## interstitial hydrogen near the HfO₂/Ge(001) heterointerface, 2.3 Å into the Ge from interface 2, the lower (001) face of Ge against HfO2, bonded to 2 Ge at charge +1, bonded to 1 Ge at charge -1
TASK results
remark: one site in one model; a metastable level in HSE06; the same calculation in HSE06 missed its lab check
transition level above valence band of Ge (+1/0): 0.36 eV

## Ru(acac)2(CO)2 adsorbed on Al-terminated RuAl(100) precovered with 1.9 CH3CH(CH2)CH3 per nm², 1.61 nm² cell, acac: acetylacetonate
optB88-vdW//rev-vdW-DF2 results
remark: the same calculation in rev-vdW-DF2 missed its lab check on clean surfaces
adsorption energy (negative if bound): -4.90 eV
change in adsorption energy from the clean surface (positive if weaker): -0.04 eV